- aluminum nitride (AlN), iridium atom occupying an aluminum lattice site (Ir<sub>Al</sub>), charge 0, spin 1, about C3v symmetry, nucleus: Al with 4 N at 1.88 to 1.91 Å, 2.96 Å from the atom with the most spin, mean of 3 alike: PBEsol on HSE06 geometries (remark: the isotropic part lacks core polarization) a<sub>iso</sub>(²⁷Al) -2.29 MHz, b(²⁷Al) = (A<sub>∥</sub> − A<sub>iso</sub>)/2 0.56 MHz
- sapphire (alumina), hafnium–vacancy defect pair (Hf<sub>Al</sub>–Vac<sub>Al</sub>), charge +2, spin 2, about C1 symmetry, nucleus: Al with 6 O at 1.82 to 1.95 Å, 1.95 Å from the atom with the most spin, mean of 2 alike: hybrid DFT (HSE06) (remark: the ground state is unsure; the isotropic part lacks core polarization) a<sub>iso</sub>(²⁷Al) -8.94 MHz, b(²⁷Al) = (A<sub>∥</sub> − A<sub>iso</sub>)/2 -0.35 MHz